DFT results

Formula	Symmetry	Case	Functional	Remark	Result
Mg3Zr2	R-3m	Nb substituting for Zr, sublattice concentration 1/14	GGA-PBEsol	-	energy of substitution 0.63 eV
Ga6P3As2Sb	Pm	neutral Ga vacancy (site 1 of 6), 24-atom host supercell	DSH	doubtful	theoretical largest Eg near the Fermi energy 0.745 eV; net spin magnetisation per cell 0.500 Bohr magnetons; maximum local spin moment 0.109 Bohr magnetons
Zr4InGeN2	P-6m2	-	MACE-MPA-0 (machine-learned potential)	-	single-crystal elastic constant C44 79.69 GPa; Poisson's ratio from the Hill-averaged bulk and shear moduli 0.299; vL (polycrystal) 5.724 km s⁻¹; speed of sound (shear waves, polycrystal) 3.068 km s⁻¹; Debye temperature from elastic constants 398.8 K
Ca4MgAg	P4/mmm	neutral native Ca interstitial, 24-atom supercell, referenced to the pure elements	r²SCAN	-	E_form 2.07 eV
Hf3ZrC4	P4/mmm	Nb substituting for Hf (site 1 of 2), sublattice concentration 1/12	HSE	-	energy of substitution 0.46 eV
InSbSSe2	-	neutral Se-on-In antisite in a sheet, 35-atom cell	r²SCAN	doubtful	IP 5.09 eV
wolframite InTaO4	P2/c	-	HSE	-	theoretical largest Eg near the Fermi energy 5.295 eV; theoretical E_LUMO − E_HOMO 5.295 eV
W2MoGe2Si4	I4mm	-	GGA-PBEsol	-	lowest zone-center optical phonon frequency (negative if imaginary) 106.5 cm^-1
β-TcCl3	-	sheet, layer count 3	r2SCAN+D3(BJ)	-	average nearest-neighbor distance ⟨dNN⟩ 2.361 Å; out-of-plane distance between the outermost atoms 15.28 Å; average layer spacing d_avg 5.977 Å
Ac2SnAt2	-	As substituting for Sn in a sheet, sublattice concentration 1/7	optB86b-vdW	doubtful	net spin magnetisation per cell 0.000 Bohr magnetons; maximum local spin moment 0.000 Bohr magnetons
SrPd4Bi2	I4/mcm	neutral Bi antisite on the Pd site, 28-atom supercell, referenced to the pure elements	r2SCAN+D3(BJ)-ATM+SOC	doubtful: it includes the strain energy of another functional's geometry	E_form 1.08 eV
Rh2Co4Pt(11-20) surface	R3m	d_slab = 3.9 Å	GGA-PBEsol	-	specific surface energy 2.60 J/m2
MnNi2(001) surface	I4_1/amd	d_slab = 16.2 Å	GGA-PBEsol	-	specific surface energy 2.43 J/m2
Hf2VC3	I4/mmm	-	GGA-PBEsol	-	mean density of states in a window of roughly ±0.2 eV centred on EF 0.378 states/eV per atom; VRH shear modulus G 190.7 GPa; aggregate Young's modulus Y (VRH) 459.3 GPa; single-crystal elastic constant C11 502.0 GPa; single-crystal elastic constant C12 159.5 GPa; single-crystal elastic constant C13 106.5 GPa
WMo3S2Se6	Pmm2	-	HSE	-	theoretical largest Eg near the Fermi energy 1.274 eV; theoretical E_LUMO − E_HOMO 1.274 eV
Ni5AsTe2	-	P substituting for As in a sheet, 1 in 4	LDA	-	WF 4.17 eV